DFT results

Q: What does PET-MAD-S 1.6 (machine-learned potential) give for RaAu2I6 (I4/mmm)?
A: The min. optical phonon freq. at Γ (imag. as negative) is 33.22 cm^-1.

Q: What does r²SCAN give for hexagonal LaCuSi (P6_3/mmc)?
A: The min. optical phonon freq. at Γ (imag. as negative) is 81.12 cm^-1.

Task: estimate the r²SCAN result for tetragonal LuCoIrGe2 (I-4m2) (-1.5% isotropic strain within the (001) plane).
Answer: min. optical phonon freq. at Γ (imag. as negative) 95.13 cm^-1

Task: estimate the PET-MAD-S 1.6 (machine-learned potential) result for tetragonal ordered Mg0.5Zn0.5La2 (P4/mmm).
Answer: min. optical phonon freq. at Γ (imag. as negative) 46.70 cm^-1

Task: estimate the HSE06 result for triclinic ordered MgAs0.5P3.5 (P1) (+2% isotropic strain within the (001) plane).
Answer: min. optical phonon freq. at Γ (imag. as negative) 95.73 cm^-1

Q: What does HSE06 give for rhombohedral Pd5Sn (R32)?
A: The min. optical phonon freq. at Γ (imag. as negative) is 65.88 cm^-1.

Q: What does PBEsol give for trigonal Mn6N (P-31m) (+0.8% isotropic strain within the (0001) plane)?
A: The min. optical phonon freq. at Γ (imag. as negative) is 186.7 cm^-1.

Q: What does r²SCAN give for MgIr3 (Imm2) (at 6 GPa)?
A: The min. optical phonon freq. at Γ (imag. as negative) is 123.2 cm^-1.

Task: estimate the HSE06+D3 result for trigonal Mg2Al2Te4Se (P-3m1) (uniaxial strain ∥ [1-100]: -0.5%).
Answer: min. optical phonon freq. at Γ (imag. as negative) 23.93 cm^-1

Task: estimate the r²SCAN result for orthorhombic ordered Ba0.5Sr0.5PtGe3 (Amm2) (uniaxial strain ∥ [001]: -0.5%).
Answer: min. optical phonon freq. at Γ (imag. as negative) 82.31 cm^-1

Q: What does r²SCAN give for monoclinic VPtGe (P2_1/m) (+1.5% isotropic strain within the (100) plane)?
A: The min. optical phonon freq. at Γ (imag. as negative) is 91.39 cm^-1.

Task: estimate the r²SCAN result for orthorhombic Ga3P2As (Pmm2).
Answer: min. optical phonon freq. at Γ (imag. as negative) 67.21 cm^-1, directionally averaged lattice thermal conductivity κL at 300 K 41.03 W/mK and orientation-averaged phonon thermal conductivity at 300 K for isotopically pure material 42.20 W/mK

Q: What does PBEsol give for rhombohedral Pb3SnSTe3 (R3m)?
A: The min. optical phonon freq. at Γ (imag. as negative) is 35.63 cm^-1.

Q: What does MACE-MPA-0 (machine-learned potential) give for AuPdAgIn (Pmmm)?
A: The min. optical phonon freq. at Γ (imag. as negative) is 70.03 cm^-1.

Q: What does PBEsol give for MgCd6SeTe6 (R3m)?
A: The min. optical phonon freq. at Γ (imag. as negative) is 16.49 cm^-1, the directionally averaged lattice thermal conductivity κL at 300 K is 3.818 W/mK, the lattice contribution to the thermal conductivity normal to the c axis at 300 K is 4.037 W/mK, the κL,c(300 K) is 3.379 W/mK and the orientation-averaged phonon thermal conductivity at 300 K for isotopically pure material is 3.882 W/mK.

Task: estimate the PBEsol result for AlBP2 (R3m).
Answer: min. optical phonon freq. at Γ (imag. as negative) 129.5 cm^-1, directionally averaged lattice thermal conductivity κL at 300 K 61.63 W/mK, lattice contribution to the thermal conductivity normal to the c axis at 300 K 62.57 W/mK, κL,c(300 K) 59.74 W/mK and orientation-averaged phonon thermal conductivity at 300 K for isotopically pure material 62.49 W/mK

Task: estimate the r²SCAN result for Cd2Ag3 (Immm) (-4.5% uniaxial strain along [001], other dimensions held).
Answer: min. optical phonon freq. at Γ (imag. as negative) 53.26 cm^-1

Task: estimate the r²SCAN result for trigonal ordered CaAuAs0.5P0.5 (P3m1) (shear strain of +5.4% between the [0001] and [11-20] directions).
Answer: min. optical phonon freq. at Γ (imag. as negative) 43.36 cm^-1

Q: What does r²SCAN give for orthorhombic ordered Mg0.25Hg0.5Zn0.25Te (Pmm2) (fixed CdHg2ZnTe4 cell)?
A: The min. optical phonon freq. at Γ (imag. as negative) is 23.43 cm^-1.

Q: What does HSE06 give for tetragonal VRuCo2 (P4/mmm)?
A: The min. optical phonon freq. at Γ (imag. as negative) is 182.6 cm^-1.

Q: What does PBEsol give for rhombohedral LuCoH6 (R-3m)?
A: The min. optical phonon freq. at Γ (imag. as negative) is 73.69 cm^-1, the mean electronic dielectric constant ε∞ is 9.575, the directionally averaged long-wavelength refractive index is 3.094 and the double refraction (ne − no) is 0.153.

Q: What does PBEsol give for Ag2SiS2Te (Imm2)?
A: The min. optical phonon freq. at Γ (imag. as negative) is 35.61 cm^-1, the directionally averaged lattice thermal conductivity κL at 300 K is 0.978 W/mK and the orientation-averaged phonon thermal conductivity at 300 K for isotopically pure material is 0.986 W/mK.

Q: What does PET-OMAD-S (machine-learned potential) give for rhombohedral ordered Cd0.25Hg0.75S0.75Se0.25 (R3m)?
A: The min. optical phonon freq. at Γ (imag. as negative) is 18.94 cm^-1, the directionally averaged lattice thermal conductivity κL at 300 K is 0.580 W/mK, the lattice contribution to the thermal conductivity normal to the c axis at 300 K is 0.714 W/mK, the κL,c(300 K) is 0.311 W/mK and the orientation-averaged phonon thermal conductivity at 300 K for isotopically pure material is 0.583 W/mK.

Task: estimate the PBEsol result for TaRh2B4 (Immm) (-1.5% uniaxial strain along [001]).
Answer: min. optical phonon freq. at Γ (imag. as negative) 113.9 cm^-1

Task: estimate the PET-OMAD-S (machine-learned potential) result for monoclinic ordered Ga0.25Al0.75As0.5P0.25Sb0.25 (Pm) (+0.5% isotropic strain within the (001) plane).
Answer: min. optical phonon freq. at Γ (imag. as negative) 51.11 cm^-1

Q: What does r²SCAN give for tetragonal Ca3Hg2Ga (P4/mmm)?
A: The min. optical phonon freq. at Γ (imag. as negative) is 46.96 cm^-1.

Task: estimate the PBEsol result for tetragonal Rb5AuI4 (I4/mmm).
Answer: min. optical phonon freq. at Γ (imag. as negative) 13.00 cm^-1, mean electronic dielectric constant ε∞ 3.022, directionally averaged long-wavelength refractive index 1.738 and double refraction (ne − no) -0.005

Q: What does PET-OMat-S (machine-learned potential) give for RhPt2Zn4 (I4/mmm) (remark: doubtful: it relaxed to a cell whose proportions differ from the given one's by over 8%)?
A: The min. optical phonon freq. at Γ (imag. as negative) is 64.09 cm^-1.

Q: What does PBEsol give for CsLuO2 (P63/mmc)?
A: The min. optical phonon freq. at Γ (imag. as negative) is 34.81 cm^-1.

Q: What does r²SCAN give for CaCl2-type GeO2 (Pnnm) (at 4.5 GPa)?
A: The min. optical phonon freq. at Γ (imag. as negative) is 158.5 cm^-1.

Q: What does PET-MAD-S 1.6 (machine-learned potential) give for orthorhombic Zr2BC (Amm2)?
A: The min. optical phonon freq. at Γ (imag. as negative) is 206.6 cm^-1.

Q: What does PBEsol give for Cu2CdGeTe4 (I-42m) (+1.6% uniaxial strain along [001], other dimensions held)?
A: The min. optical phonon freq. at Γ (imag. as negative) is 43.65 cm^-1.